First-principles data

Formula	Space group	Functional	Co–Ge nearest-neighbor distance [Å]	Mn–Co nearest-neighbor distance [Å]	Mn–Mn nearest-neighbor distance [Å]
Mn₂CoGe	No. 44	DFT-r2SCAN	2.56	2.58	2.58